DFT results

formula & space group & case & theory & remark & result \\
\hline
Sn₃N₄ & P31c, No. 159 & - & DFT-PBEsol & doubtful & harmonic mean of the directional hole effective masses 1.470 m_0 \\
ZrSnS₄ & - & 2D sheet & GLLB-SC & - & harmonic mean of the directional hole effective masses 0.408 m_0 \\
CdSnGe2O7 & C2 & -1.6% biaxial strain in the (001) plane & DFT (LDA) & - & harmonic mean of the directional hole effective masses 2.485 m_0; strain energy per atom 3.056 meV atom⁻¹; average of the two in-plane principal stresses (tension taken as positive) -2.504 GPa \\
SnGe₂O₆ & C2, No. 5 & biaxial ε∥ = -2.4%, (001) plane & DFT (r2SCAN) & doubtful & harmonic mean of the directional hole effective masses 6.375 m_0 \\
NaSc2AuO4 & C2/m & - & WC & doubtful & harmonic mean of the directional hole effective masses 0.649 m_0 \\
GaPO4 & I-4 & - & DFT-PBEsol & doubtful & harmonic mean of the directional hole effective masses 4.647 m_0 \\
ZrSn₂PtS₈ & C2/m, No. 12 & - & DFT-PBEsol & doubtful & harmonic mean of the directional hole effective masses 0.904 m_0 \\
Ta₃NbN₄O₄ & Cm, No. 8 & - & DFT-PBE & doubtful & harmonic mean of the directional hole effective masses 1.202 m_0 \\